Computed values

optPBE-vdW gives Rh1 Sc2 Zn1 (#225) a frequency of the lowest Γ-point optical mode (negative values denote imaginary frequencies) of 87.98 cm⁻¹.

HISS+SOC predicts that I3 Rb2 Tl1 (#71) has a frequency of the lowest Γ-point optical mode (negative values denote imaginary frequencies) of 14.02 cm⁻¹.

PET-MAD-S 1.6 (machine-learned potential) gives As7 Ga6 In1 (#119) a frequency of the lowest Γ-point optical mode (negative values denote imaginary frequencies) of 43.32 cm⁻¹, an orientation-averaged phonon thermal conductivity at 300 K of 20.55 W/mK, a κ_L (⊥ c, 300 K) of 24.37 W/mK and a direction-averaged lattice contribution to the thermal conductivity at 300 K with every element isotopically pure of 20.84 W/mK.

HSE06 hybrid DFT gives Al1 Cs1 Cu1 F6 (#5) a frequency of the lowest Γ-point optical mode (negative values denote imaginary frequencies) of 56.09 cm⁻¹.